First-principles data

At the RPBE level, a surface Si vacancy on Si-terminated TiSi2(021) (C49 structure) (ideal bulk-truncated surface) (remark: not checked against measurements; another, rearranged cut of this plane is lower; this ideal face wouldn't be stable in equilibrium) shows an effective formation energy at 300 °C relative to the stoichiometric bulk crystal of 0.30 eV. According to DFT (PBEsol), the Ca vacancy in the terminating Ca layer of C15-structured Al2Ca(311) (bulk-terminated, minimum-surface-energy termination) (remark: not checked against measurements; its lowest form is Al vacancy plus Al on Ca's site; this ideal face wouldn't be stable in equilibrium) has an effective formation energy at 300 °C relative to the stoichiometric bulk crystal of 0.97 eV. At the RPBE level, the Si vacancy on Si-terminated fluorite NiSi2(111) (bulk-terminated, minimum-surface-energy termination) (remark: not checked against measurements; which defect holds an off-stoichiometry is unsure; this ideal face wouldn't be stable in equilibrium) shows an effective formation energy at 300 °C relative to the stoichiometric bulk crystal of 0.60 eV. According to RPBE, a native Al interstitial (Al_i) in AlPt (P213) (remark: not checked against measurements; its lowest form is Al on Pt's site plus Pt interstitial) has an effective energy of formation of the defect at 300 °C, stoichiometric crystal of 4.19 eV and a pairing energy (positive = bound) for Al on Pt's site and Pt interstitial of 1.66 eV. According to DFT (PBEsol), a native Pt interstitial (Pt_i) in PtAl2 (platinum dialuminide) (Fm-3m) (remark: not checked against measurements) has an effective energy of formation of the defect at 300 °C, stoichiometric crystal of 0.36 eV. At the RPBE level, an Y vacancy (V_Y) in YAl2 (Fd-3m) (remark: the same calculation in r2SCAN missed its lab check on diffusion in compounds) shows an effective energy of formation of the defect at 300 °C, stoichiometric crystal of 1.59 eV. According to RPBE, the Rh monovacancy on the Al termination of CsCl-type RhAl(111) (bulk-terminated, minimum-surface-energy termination) (remark: not checked against measurements; this ideal face wouldn't be stable in equilibrium) has an effective formation energy at 300 °C relative to the stoichiometric bulk crystal of 0.56 eV. According to RPBE, Si on Sc's site paired with one Sc vacancy in ScSi (Cmcm) (remark: the same calculation in r2SCAN missed its lab check on diffusion in compounds; its lowest form is 2 × Sc vacancy plus Si interstitial) has an effective energy of formation of the defect at 300 °C, stoichiometric crystal of 4.40 eV. According to RPBE, Ni-Si divacancy in Ni2Si (Pnma) (remark: the same calculation in r2SCAN missed its lab check on diffusion in compounds) has an effective energy of formation of the defect at 300 °C, stoichiometric crystal of 1.59 eV. According to DFT (PBEsol), Si_Mo-V_Mo pair in Mo3Si (trimolybdenum silicide) (Pm-3n) (remark: the same calculation in r2SCAN missed its lab check on diffusion in compounds) has an effective energy of formation of the defect at 300 °C, stoichiometric crystal of 3.81 eV. According to DFT (r2SCAN), the Al adatom on Al-terminated D023 Al3Zr(110) (bulk-terminated, minimum-surface-energy termination) (remark: not checked against measurements; uses lower magnetic states in which it wasn't relaxed) has an effective formation energy at 300 °C relative to the stoichiometric bulk crystal of 0.31 eV. According to DFT (r2SCAN), a native Pd interstitial (Pd_i) in PdSi (palladium monosilicide) (Pnma) (remark: not checked against measurements) has an effective energy of formation of the defect at 300 °C, stoichiometric crystal of 2.09 eV. At the RPBE level, the Cu vacancy on Al-terminated C2/m CuAl(110) (cut: ideal, termination: lowest energy, cell angle β: 125°) (remark: not checked against measurements; its lowest form is Al vacancy plus Al on Cu's site; a lower form of the defect may exist; may depend on the cell's size; this ideal face wouldn't be stable in equilibrium) shows an effective formation energy at 300 °C relative to the stoichiometric bulk crystal of -0.11 eV. According to DFT (PBEsol), V_Si at the Rh/Si-terminated B20 RhSi(100) surface (bulk-terminated, minimum-surface-energy termination) (remark: not checked against measurements) has an effective formation energy at 300 °C relative to the stoichiometric bulk crystal of 0.87 eV. At the RPBE level, a native Ru interstitial (Ru_i) in RuAl (ruthenium monoaluminide) (Pm-3m) (remark: not checked against measurements; uses lower magnetic states in which it wasn't relaxed) shows an effective energy of formation of the defect at 300 °C, stoichiometric crystal of 5.00 eV. According to RPBE, the Al adatom on Al-terminated L10 TiAl(001) (bulk-terminated, minimum-surface-energy termination) (remark: not checked against measurements) has an effective formation energy at 300 °C relative to the stoichiometric bulk crystal of 0.49 eV. At the DFT (PBEsol) level, the Ni vacancy on Al/Ni-terminated D513 Ni2Al3(11-20) (ideal bulk-truncated surface) (remark: not checked against measurements; this ideal face wouldn't be stable in equilibrium) shows an effective formation energy at 300 °C relative to the stoichiometric bulk crystal of 0.17 eV. At the RPBE level, the Y adatom on Si/Y-terminated CrB-type YSi(001) (ideal cut) (remark: not checked against measurements; uses lower magnetic states in which it wasn't relaxed; this ideal face wouldn't be stable in equilibrium) shows an effective formation energy at 300 °C relative to the stoichiometric bulk crystal of 1.46 eV. At the RPBE level, Ta on Al's site paired with one Al vacancy in Al3Ta (I4/mmm) (D022 structure) (remark: the same calculation in r2SCAN missed its lab check on diffusion in compounds) shows an effective energy of formation of the defect at 300 °C, stoichiometric crystal of 2.24 eV. According to DFT (PBEsol), Li_Al-V_Al pair in LiAl3 (Pm-3m) (remark: the same calculation in r2SCAN missed its lab check on diffusion in compounds) has an effective energy of formation of the defect at 300 °C, stoichiometric crystal of 1.16 eV. According to DFT (PBEsol), a native Al interstitial (Al_i) in Al3Pt2 (P-3m1) (remark: not checked against measurements) has an effective energy of formation of the defect at 300 °C, stoichiometric crystal of 1.21 eV. At the DFT (PBEsol) level, the Si atom adsorbed on the Si-terminated C40-NbSi2(10-11) surface (surface atoms repositioned to the most stable arrangement identified in the cell of the ideal termination) (remark: not checked against measurements; this form of the face wouldn't be stable in equilibrium) shows an effective formation energy at 300 °C relative to the stoichiometric bulk crystal of -0.03 eV. According to RPBE, the Al-site vacancy at the Al2Lu(100) surface (C15, Lu-terminated) (bulk-terminated, minimum-surface-energy termination) (remark: not checked against measurements; its lowest form is Lu vacancy plus Lu on Al's site; this ideal face wouldn't be stable in equilibrium) has an effective formation energy at 300 °C relative to the stoichiometric bulk crystal of 0.28 eV. According to DFT (PBEsol), the Ta adatom on the mixed Si/Ta-terminated Ta2Si(101) surface (CuAl2 structure) (bulk-terminated, minimum-surface-energy termination) (remark: not checked against measurements; its lowest form is Ta on Si's site plus Si adatom; this ideal face wouldn't be stable in equilibrium) has an effective formation energy at 300 °C relative to the stoichiometric bulk crystal of 0.26 eV.